We ran r²SCAN on Ag diffusion along the Ir(111)/Ti-terminated TiN(111) coincidence interface (surface cell ratio 16:13, misorientation 13.9°, ε1 = 0.8% and ε2 = 0.8% in TiN) (remark: this method missed its lab check; an idealized interface; metastable, as the host can rebuild around the defect) and found that its activation energy including any defect formation (along [-101]) is 3.66 eV, its activation energy including any defect formation (along [1-21]) is 3.66 eV, its activation energy in the easiest direction minus the bulk's is -0.38 eV and its activation energy in the easiest direction minus the bulk's, plus the segregation energy is -0.80 eV.
When H diffusion along the coincidence-site-lattice interface between Ir(111) and Ta-terminated WC-structured TaN(0001) (surface cell ratio 16:13, misorientation 13.9°, ε1 = 2.7% and ε2 = 2.7% in TaN) is calculated with RPBE (remark: the same calculation in r2SCAN missed its lab check; an idealized interface), the activation energy including any defect formation (along [-101]) is 1.14 eV, the activation energy including any defect formation (along [1-21]) is 1.14 eV, the activation energy in the easiest direction minus the bulk's is 0.83 eV and the activation energy in the easiest direction minus the bulk's, plus the segregation energy is -0.33 eV.
When Al diffusion in the Σ9 symmetric tilt grain boundary of fcc Cu with (114) boundary plane and [1$\bar{1}$0] tilt axis is calculated with r²SCAN (remark: this method missed its lab check), the activation energy including any defect formation (along [1-10]) is 1.53 eV and the activation energy including any defect formation (along [22-1]) is 1.61 eV.
When intergranular copper diffusion along the Σ3(111)[1$\bar{1}$0] symmetrical tilt boundary in fcc iridium is calculated with PBEsol (remark: the same calculation in r2SCAN missed its lab check), the activation energy including any defect formation (along [1-10]) is 3.80 eV, the activation energy including any defect formation (along [11-2]) is 3.80 eV, the activation energy in the easiest direction minus the bulk's is -0.57 eV and the activation energy in the easiest direction minus the bulk's, plus the segregation energy is -0.79 eV.
When Co diffusion along the coincidence interface of Cu(111) with O-terminated α-quartz SiO2(0001) (matched at 4:1 surface cells, rotated by 0°, SiO2 strained by 2.8% and 2.8%) is calculated with RPBE (remark: the same calculation in r2SCAN missed its lab check; an idealized interface), the activation energy including any defect formation (along [1-21]) is 1.38 eV.
When intergranular boron diffusion along the Σ3(112)[1$\bar{1}$0] symmetrical tilt boundary in fcc rhodium is calculated with r²SCAN (remark: this method missed its lab check), the activation energy including any defect formation (along [1-10]) is 1.05 eV, the activation energy including any defect formation (along [11-1]) is 2.71 eV, the activation energy in the easiest direction minus the bulk's is -1.11 eV and the activation energy in the easiest direction minus the bulk's, plus the segregation energy is -2.19 eV.
We ran RPBE on O diffusion along the Σ7 (0001) twist grain boundary in hcp Ru (remark: the same calculation in r2SCAN missed its lab check) and found that its activation energy including any defect formation (along [3-1-20]) is 1.19 eV, its activation energy including any defect formation (along [-15-40]) is 1.19 eV, its activation energy in the easiest direction minus the bulk's is 0.21 eV and its activation energy in the easiest direction minus the bulk's, plus the segregation energy is -0.94 eV.
When F diffusion along the coherent interface of Ir(111) with Ru(0001) (coincidence lattice with 1:1 surface cells, θ = 0°, ε(Ru) = 0.5%, 0.5%) is calculated with PBEsol (remark: the same calculation in r2SCAN missed its lab check; an idealized interface), the activation energy including any defect formation (along [-101]) is 3.02 eV, the activation energy including any defect formation (along [1-21]) is 3.02 eV, the activation energy in the easiest direction minus the bulk's is -0.25 eV and the activation energy in the easiest direction minus the bulk's, plus the segregation energy is -0.55 eV.
When sulfur interfacial diffusion at the coincidence-lattice interface of Rh(111) against O-terminated SiO$_2$ α-quartz (0001) (surface cell ratio 13:4, misorientation 13.9°, ε1 = -1.5% and ε2 = -1.5% in SiO$_2$) is calculated with PBEsol (remark: the same calculation in r2SCAN missed its lab check; an idealized interface), the activation energy including any defect formation (along [-101]) is 1.97 eV, the activation energy including any defect formation (along [1-21]) is 1.97 eV, the activation energy in the easiest direction minus the bulk's is -0.54 eV and the activation energy in the easiest direction minus the bulk's, plus the segregation energy is -2.50 eV.
When interphase-boundary diffusion of Si along coincidence-matched Cu(111)/β-Si$_3$N$_4$(0001) (surface cell ratio 9:1, misorientation 0°, ε1 = -0.3% and ε2 = -0.3% in Si$_3$N$_4$) is calculated with r²SCAN (remark: this method missed its lab check; an idealized interface), the activation energy including any defect formation (along [-101]) is 1.83 eV and the activation energy including any defect formation (along [1-21]) is 1.83 eV.
When F diffusion along the coincidence interface of Rh(111) with TiN(001) (matched at 16:11 surface cells, rotated by 4.3°, TiN strained by 2.4% and -0.8%) is calculated with RPBE (remark: the same calculation in r2SCAN missed its lab check; an idealized interface), the activation energy including any defect formation (along [-101]) is 2.11 eV, the activation energy including any defect formation (along [1-21]) is 2.11 eV, the activation energy in the easiest direction minus the bulk's is -0.22 eV and the activation energy in the easiest direction minus the bulk's, plus the segregation energy is -2.64 eV.
We ran RPBE on C diffusion along the coincidence interface of Ru(0001) with N-terminated wurtzite AlN(000-1) (surface cell ratio 4:3, misorientation 30°, ε1 = 0.5% and ε2 = 0.5% in AlN) (remark: the same calculation in r2SCAN missed its lab check; an idealized interface) and found that its activation energy including any defect formation (along [2-1-10]) is 1.46 eV, its activation energy including any defect formation (along [01-10]) is 1.46 eV, its activation energy in the easiest direction minus the bulk's is 0.07 eV and its activation energy in the easiest direction minus the bulk's, plus the segregation energy is -0.51 eV.
When Mn diffusion along the coincidence interface of Cu(111) with N-terminated WC-type TaN(0001) (matched at 4:3 surface cells, rotated by 30°, TaN strained by -0.6% and -0.6%) is calculated with RPBE (remark: the same calculation in r2SCAN missed its lab check; an idealized interface), the activation energy including any defect formation (along [-101]) is 0.92 eV, the activation energy including any defect formation (along [1-21]) is 0.92 eV, the activation energy in the easiest direction minus the bulk's is -0.73 eV and the activation energy in the easiest direction minus the bulk's, plus the segregation energy is -1.58 eV.
We ran RPBE on C diffusion along the Σ5 (210)[001] symmetric tilt grain boundary in bcc Mo (remark: the same calculation in r2SCAN missed its lab check) and found that its activation energy including any defect formation (along [001]) is 1.42 eV, its activation energy including any defect formation (along [1-20]) is 1.72 eV, its activation energy in the easiest direction minus the bulk's is 0.18 eV and its activation energy in the easiest direction minus the bulk's, plus the segregation energy is -1.92 eV.
We ran RPBE on N diffusion along the Σ7 (321)[-111] symmetric tilt grain boundary in bcc Ta (remark: the same calculation in r2SCAN missed its lab check) and found that its activation energy including any defect formation (along [-111]) is 1.26 eV, its activation energy including any defect formation (along [1-45]) is 1.95 eV, its activation energy in the easiest direction minus the bulk's is -0.13 eV and its activation energy in the easiest direction minus the bulk's, plus the segregation energy is -0.45 eV.
When volume diffusion of titanium in aluminum is calculated with PBEsol (remark: the same calculation in r2SCAN missed its lab check), the activation energy including any defect formation is 2.27 eV.